First-principles data

YMg2Sr (Fm-3m) by rMS-RPBEl → E_f 0.00 eV atom⁻¹
LaCsSeTe (R3m) by r²SCAN → E_f -1.93 eV atom⁻¹
Zn3Be3SeTe5 (P3m1) by GGA-PBEsol → E_f -0.40 eV atom⁻¹
In4PTe3 (Pm-3m) by SCAN → E_f -0.17 eV atom⁻¹
Sn2Ca6NF (Fm-3m) by GGA-PBEsol → E_f -1.34 eV atom⁻¹
InAsSSe3 (P1) by optB88-vdW → E_f -0.20 eV atom⁻¹
ordered Nb2.5Ta0.5Sn (P-4m2) by GGA-PBEsol → E_f -0.20 eV atom⁻¹
BiFeTiNaO6 (R3) by revTPSS (remark: doubtful: it includes the strain energy of another functional's geometry) → E_f -1.81 eV atom⁻¹
Pd2MnO6 (P-31m) by r2SCAN+rVV10 → E_f -0.97 eV atom⁻¹
InSc5N6 (Pmmm) by revTPSS (remark: doubtful: it includes the strain energy of another functional's geometry) → E_f -1.62 eV atom⁻¹
CdMg5S5Se (P3m1) by HSE → E_f -1.39 eV atom⁻¹
TiNb4N5 (Amm2) by GGA-PBEsol → E_f -1.38 eV atom⁻¹
VCu2LiS3Se (Cm) by AM05 → E_f -0.71 eV atom⁻¹
GaAlAsBi (P3m1) by PET-OMAD-S (machine-learned potential) → E_f -0.09 eV atom⁻¹
Pt2MgSrSi2 (P-3m1) by r²SCAN → E_f -0.91 eV atom⁻¹
GaPS2TeSe (P1) by LDA → E_f -0.29 eV atom⁻¹